With MACE-MPA-0 (machine-learned potential), we obtain for Ba2ZrTiO6 [P4/mmm] (-1.2% biaxial strain in the (001) plane) a cell volume per atom of 14.0 Å³ per atom.